TiN contact to InGaAs$_{2}$(110) by r²SCAN with HSE06 band edges (remark: this method failed a lab check: a barrier's change between two contacts on one III–V crystal; this method failed a lab check: a barrier's change between two nitrides or other such compounds on Si or Ge) => E$_{c}$ − E$_{F}$ at the interface -0.226 eV, E$_{F}$ − E$_{v}$ at the interface 0.745 eV
AlSb/InAs on InP0.5625Sb0.4375(001) by HSE06 + SOC => conduction band offset (second layer relative to the first layer) -1.47 eV, valence band offset (first layer relative to the second layer) 0.105 eV, computed band gap E$_{g}$ of the first layer 1.54 eV, computed band gap E$_{g}$ of the second layer 0.173 eV; vs observed: the interface of AlSb with InAs: conduction band offset 1.35 eV (AlSb's edge is the higher, InAs Gamma minimum to AlSb X minima); the interface of InAs with AlSb: valence band offset 0.11 eV (AlSb's edge is the higher, 300 K)